Computed values

H-terminated 4H-SiC(0001) (one H per top Si atom) after adsorption of 12.2 H per nm², reaction H(g) → H(surface), 0.98 nm² cell | HSE06//r2SCAN+rVV10 (remark: r2SCAN+rVV10 missed its lab check on metals; a rebuilt layer, which a real surface needn't reach; on the hexagonally stacked one of this polytype's two terraces) | average reaction energy from zero to this coverage -2.11 eV
initially clean W(110) after adsorption of 10.6 N atoms per nm², reaction 1/2 N2(g) → N(surface), 0.85 nm² cell | RPBE//r2SCAN+rVV10 (remark: r2SCAN+rVV10 missed its lab check; a rebuilt layer, which a real surface needn't reach) | average reaction energy from zero to this coverage -1.18 eV | coverage-averaged reaction energy, 7.1 nm⁻² → this coverage -0.76 eV
GaN(10-10):NH2,H (one NH2 per top Ga, one H per top N) with 4.1 NH2 nm⁻² → F, reaction NH2(surface) + HF(g) → F(surface) + NH3(g), 0.99 nm² cell | HSE06//r2SCAN+rVV10 (remark: not checked against measurements) | average reaction energy from zero to this coverage -0.89 eV | coverage-averaged reaction energy, 2.0 nm⁻² → this coverage -0.78 eV
α-quartz SiO2(10-10) with 7.6 vicinal silanols per nm², after replacing 2.3 OH per nm² by F, reaction OH(surface) + HF(g) → F(surface) + H2O(g), 1.31 nm² cell | rev-vdW-DF2//r2SCAN+rVV10 (remark: not checked against measurements) | average reaction energy from zero to this coverage -0.16 eV | coverage-averaged reaction energy, 0.8 nm⁻² → this coverage -0.18 eV
initially clean Au(100) after adsorption of 8.9 S atoms per nm², reaction 1/2 S2(g) → S(surface), 1.34 nm² cell | r2SCAN+rVV10 (remark: this method missed its lab check; a rebuilt layer, which a real surface needn't reach) | average reaction energy from zero to this coverage -1.06 eV | coverage-averaged reaction energy, 5.9 nm⁻² → this coverage -0.63 eV
initially clean Nb(110) after adsorption of 9.8 S atoms per nm², reaction S(g) → S(surface), 0.92 nm² cell | r2SCAN+rVV10 (remark: this method missed its lab check; a rebuilt layer, which a real surface needn't reach) | average reaction energy from zero to this coverage -6.16 eV
hydroxylated, reconstructed tetragonal SrTiO3(001) with a SrO termination, twofold Sr-bridging OH and lattice OH, after adsorbing 3.3 HCl per nm², reaction HCl(g) → HCl(surface, split or whole), 1.21 nm² cell | (RPA+rSE)@PBEsol//r2SCAN+rVV10 (remark: not checked against measurements; a rebuilt layer, which a real surface needn't reach; rSE may overbind here) | average reaction energy from zero to this coverage -1.77 eV
initially clean Rh(100) after adsorption of 3.5 Br atoms per nm², reaction Br(g) → Br(surface), 1.15 nm² cell | RPBE//r2SCAN+rVV10 (remark: r2SCAN+rVV10 missed its lab check) | average reaction energy from zero to this coverage -2.94 eV
initially bare Cu2O(111), after replacing 2.4 O per nm² by 2 Cl each, reaction O(surface) + 2 HCl(g) → 2 Cl(surface) + H2O(g), 1.24 nm² cell | HSE06//r2SCAN+rVV10 (remark: not checked against measurements; a rebuilt layer, which a real surface needn't reach; its electronic state is in doubt) | average reaction energy from zero to this coverage -2.30 eV | coverage-averaged reaction energy, 0.8 nm⁻² → this coverage -2.24 eV
H-terminated Ge(111) (one H per top Ge atom) with 7.2 H per nm² replaced by Br, reaction H(surface) + HBr(g) → Br(surface) + H2(g), 1.25 nm² cell | RPBE//r2SCAN+rVV10 (remark: r2SCAN+rVV10 missed its lab check on metals) | average reaction energy from zero to this coverage -0.49 eV | coverage-averaged reaction energy, 4.8 nm⁻² → this coverage -0.28 eV
initially bare α-Al2O3(1-102), after replacing 8.2 O per nm² by S, reaction O(surface) + 1/2 S2(g) → S(surface) + 1/2 O2(g), 1.22 nm² cell | rev-vdW-DF2//r2SCAN+rVV10 (remark: not checked against measurements; a rebuilt layer, which a real surface needn't reach) | average reaction energy from zero to this coverage 2.35 eV
initially bare ZrN(100), after replacing 2.4 N per nm² by 2 O each, reaction N(surface) + O2(g) → 2 O(surface) + 1/2 N2(g), 0.84 nm² cell | RPBE//r2SCAN+rVV10 (remark: not checked against measurements; a rebuilt layer, which a real surface needn't reach) | average reaction energy from zero to this coverage -5.51 eV
initially bare InP(110), after adsorbing 5.4 Br per nm², reaction 1/2 Br2(g) → Br(surface), 1.47 nm² cell | HSE06//r2SCAN+rVV10 (remark: r2SCAN+rVV10 missed its lab check on metals; a rebuilt layer, which a real surface needn't reach) | average reaction energy from zero to this coverage -1.48 eV | coverage-averaged reaction energy, 4.1 nm⁻² → this coverage -1.31 eV
initially bare Ru(10-10), after adsorbing 1.1 N per nm², reaction N(g) → N(surface), 0.92 nm² cell | rev-vdW-DF2//r2SCAN+rVV10 (remark: r2SCAN+rVV10 missed its lab check; r2SCAN+rVV10's magnetism here may be an artefact) | average reaction energy from zero to this coverage -5.90 eV
initially bare Si(111), with adatoms and rest atoms (2×2), after adsorbing 11.7 Cl per nm², reaction 1/2 Cl2(g) → Cl(surface), 1.53 nm² cell | rev-vdW-DF2//r2SCAN+rVV10 (remark: r2SCAN+rVV10 missed its lab check on metals; a rebuilt layer, which a real surface needn't reach) | average reaction energy from zero to this coverage -2.19 eV | coverage-averaged reaction energy, 10.4 nm⁻² → this coverage -1.20 eV
F-adsorbed GaAs(110) (θ = 3.0 F/nm², initially adsorbate-free surface), reaction 1/2 F2(g) → F(surface), 1.35 nm² cell | HSE06//r2SCAN+rVV10 (remark: r2SCAN+rVV10 missed its lab check on metals; a rebuilt layer, which a real surface needn't reach) | average reaction energy from zero to this coverage -3.48 eV | coverage-averaged reaction energy, 1.5 nm⁻² → this coverage -3.89 eV
Br/Si0.5Ge0.5(100)-p(2×2) (buckled dimers) at 9.8 Br nm⁻², from the clean surface, reaction Br(g) → Br(surface), 1.23 nm² cell | rev-vdW-DF2//r2SCAN+rVV10 (remark: r2SCAN+rVV10 missed its lab check on metals; a rebuilt layer, which a real surface needn't reach; one random arrangement of the alloy) | average reaction energy from zero to this coverage -2.86 eV
initially bare rutile SnO2(110), after replacing 4.7 O per nm² by S, reaction O(surface) + H2S(g) → S(surface) + H2O(g), 1.29 nm² cell | (RPA+rSE)@PBEsol//r2SCAN+rVV10 (remark: not checked against measurements; sensitive to the slab's thickness) | average reaction energy from zero to this coverage -0.31 eV
initially clean Ag(111) after adsorption of 4.6 O atoms per nm², reaction H2O(g) → O(surface) + H2(g), 0.86 nm² cell | rev-vdW-DF2//r2SCAN+rVV10 (remark: r2SCAN+rVV10 missed its lab check; a rebuilt layer, which a real surface needn't reach) | average reaction energy from zero to this coverage 1.93 eV
reconstructed clean β-Si3N4(0001) surface after adsorption of 9.3 Cl/nm², reaction Cl(g) → Cl(surface), 1.50 nm² cell | rev-vdW-DF2//r2SCAN+rVV10 (remark: not checked against measurements; a rebuilt layer, which a real surface needn't reach; its edge-sharing tetrahedra may be unusually reactive) | average reaction energy from zero to this coverage -3.01 eV
initially bare NbN(100), after replacing 2.6 N per nm² by 3 Cl each, reaction N(surface) + 3 HCl(g) → 3 Cl(surface) + NH3(g), 0.78 nm² cell | RPBE//r2SCAN+rVV10 (remark: not checked against measurements) | average reaction energy from zero to this coverage -2.22 eV | coverage-averaged reaction energy, 1.3 nm⁻² → this coverage -1.61 eV
initially clean Pd(111) after adsorption of 7.6 F atoms per nm², reaction F(g) → F(surface), 0.79 nm² cell | rev-vdW-DF2//r2SCAN+rVV10 (remark: r2SCAN+rVV10 missed its lab check; a rebuilt layer, which a real surface needn't reach; its electronic state is in doubt; r2SCAN+rVV10's magnetism here may be an artefact) | average reaction energy from zero to this coverage -3.24 eV
TiSi2(C54)(001), rearranged from the bare surface, at 7.7 adsorbed Br per nm², reaction HBr(g) → Br(surface) + 1/2 H2(g), 1.57 nm² cell | RPBE//r2SCAN+rVV10 (remark: not checked against measurements; a rebuilt layer, which a real surface needn't reach) | average reaction energy from zero to this coverage -1.04 eV
initially bare c-TaN(100), with 2.6 N per nm² each exchanged for 3 F, reaction N(surface) + 3 HF(g) → 3 F(surface) + NH3(g), 0.77 nm² cell | RPBE//r2SCAN+rVV10 (remark: not checked against measurements; r2SCAN+rVV10's magnetism here may be an artefact; the starting surface has a lower form) | coverage-averaged reaction energy, 1.3 nm⁻² → this coverage -3.73 eV